PBEsol predicts that the (001) surface of MnSe2O5 [C2/c] (12.7 Å film) has an ionization energy of 4.5 eV.

r2SCANh predicts that monoclinic InMoO$_4$F [No. 12] has a theoretical widest gap near the Fermi level of 5.342 eV and a theoretical gap between filled and empty levels of 5.342 eV.

HSE06 predicts that Zr4InN [P2/m] (remark: doubtful: the average over energy may be far from the value at the Fermi level itself, and can even change the other way) has a density of states within about 0.4 eV of the Fermi level of 0.511 states/eV per atom.

r2SCAN+rVV10 predicts that Cd on the In site (Cd$_{In}$) (6-fold site) in inverse spinel MgIn$_2$O$_4$ [No. 74] (sublattice concentration 1/8) has a net spin moment of the cell of 1 μB and a largest spin moment on one atom of 0.175 μB.

TASK gives triclinic CsAgRuBr$_3$Cl$_3$ [No. 1] a net moment of 0.2 μB/atom.

AM05 predicts that neutral interstitial Sb (Sb$_{i}$) in monoclinic In$_5$Al$_3$Sb$_8$ [No. 8] (vs. pure elements, 48 atoms/cell) (remark: doubtful: it includes the strain energy of another functional's geometry) has a defect formation energy of 2.1 eV.

r2SCAN+rVV10 predicts that a neutral interstitial H atom (H$_{i}$) in rhombohedral BN (64-atom simulation cell) has a largest shift of a host atom of 0.437 Å.

r2SCAN predicts that a neutral Ge-on-Si antisite (Ge$_{Si}$) in tetragonal SnSiGe$_2$ [No. 115] (vs. pure elements, 32 atoms/cell) has a defect formation energy of -0.1 eV.

r2SCAN predicts that Sn2Pb3Se5S [C2/m] (remark: doubtful: the cell and its end members may not have kept one structure) has an energy of mixing from Sn5Se5S and Pb5Se5S in the C2/m structure of -39.96 meV/atom.

HSE06+D3 gives a 2D form of trigonal TiP$_2$O$_6$F$_2$ [No. 147] (1L) an ionization energy of 9.7 eV.

LDA gives a sheet of WSnS4 [Cm] (4 layers) (remark: doubtful) a work function of 6.1 eV.

HSE06 predicts that the (001) surface of orthorhombic Sc$_2$TiO$_5$ [No. 63] (20.0 Å thick film) has an ionization energy of 8.4 eV.

PBEsol predicts that the (10-10) surface of NbMoSi [P-62m] (17.9 Å film) has a density of states within about 0.2 eV of the Fermi level of 0.521 states/eV per atom.

r2SCAN gives the (100) surface of SnSi4C [Imm2] (7.1 Å film) a density of states within about 0.2 eV of the Fermi level of 0.274 states/eV per atom.

r2SCAN predicts that Sc2ZnAl2 [P4/mbm] has a volume of 19 Å³/atom.

DD-r2SCANH gives a neutral La monovacancy (V$_{La}$) (site 2 of 3) in monoclinic La$_3$LuO$_6$ [No. 6] (30-atom simulation cell) (remark: doubtful) a theoretical widest gap near the Fermi level of 2.649 eV and a net spin moment of the cell of 3 μB.

HSE12s predicts that the (110) surface of tetragonal Y$_4$HfN$_5$ [No. 87] (16.0 Å thick film) has a work function of 2.0 eV.

r2SCAN gives F on the O site (F$_{O}$) (5-fold site) in monoclinic MgLa$_2$TiO$_6$ [No. 12] (sublattice concentration 1/18) a theoretical widest gap near the Fermi level of 3.656 eV and a theoretical gap between filled and empty levels of 0.000 eV.

HSE06 predicts that the (110) surface of cubic Cs$_2$KRhF$_6$ [No. 225] (9.6 Å thick film) has an ionization energy of 6.0 eV.

r2SCAN predicts that hexagonal HfO [No. 189] (remark: doubtful) has a volume of 12 Å³/atom.

HSE06 gives Pt3Zn2 [R-3m] a density of states within about 0.2 eV of the Fermi level of 0.390 states/eV per atom.

PBEsol predicts that tetragonal RuRh$_4$Al$_5$ [No. 123] has a density of states within about 0.2 eV of the Fermi level of 0.227 states/eV per atom.

AM05 gives the (100) surface of tetragonal Cd$_3$SnSe$_4$ [No. 121] (6.2 Å thick film) an electron affinity of 4.7 eV.

r2SCAN predicts that Zn on the As site (Zn$_{As}$) in triclinic Ag$_2$AlAsS$_4$ [No. 1] (sublattice concentration 1/4) has a theoretical widest gap near the Fermi level of 1.565 eV and a theoretical gap between filled and empty levels of 0.000 eV.

r2SCAN gives the (100) surface of tetragonal TaWN [No. 129] (7.7 Å thick film) a work function of 4.0 eV.

r2SCAN predicts that the (001) surface of TlFeBr3 [Pnma] (15.1 Å film) has an electron affinity of 3.9 eV.

r2SCAN gives orthorhombic Sc$_8$C$_2$Bi$_3$Pb [No. 38] an energy of formation of -0.9 eV/atom.

PET-OMat-S (machine-learned potential) gives tetragonal IrNi$_5$Zn$_4$ [No. 123] an elastic constant C44 of 110.2 GPa, a Poisson's ratio (Hill average) of 0.307, a longitudinal speed of sound in a polycrystal of 5.073 km/s, a transverse speed of sound in a polycrystal of 2.677 km/s and an elastic Debye temperature of 387.5 K.

PET-OMat-S (machine-learned potential) gives the (001) surface of tetragonal MnPd$_4$ [No. 87] (7.8 Å thick film) (remark: not the ground state) a surface energy of 1.5 J/m2.

PBEsol gives Fe on the Ru site (Fe$_{Ru}$) (site 2 of 2) in rhombohedral RuCu$_3$O$_6$ [No. 148] (sublattice concentration 1/4) a density of states within about 0.4 eV of the Fermi level of 0.610 states/eV per atom, a spin polarisation near the Fermi level of 1.50 %, a net spin moment of the cell of 3.211 μB and a largest spin moment on one atom of 1.873 μB.

r2SCAN gives the (100) surface of tetragonal MgRh$_2$Ni [No. 119] (5.6 Å thick film) a mean distance to the nearest neighbour of 2.569 Å, a distance between the film's outermost nuclei of 4.128 Å and a shortest distance between two atoms of 2.500 Å.

PET-MAD-S 1.6 (machine-learned potential) predicts that a neutral Se monovacancy (V$_{Se}$) (next to 2 Hf and 1 Sn) in a sheet of HfSn$_2$S$_2$Se$_4$ (vs. pure elements, 27 atoms/cell) has a defect formation energy of 2.2 eV.